Q: What does LDA give for NiCuO4 (Amm2, No. 38)?
A: The volume per atom is 8.6 Å³ per atom.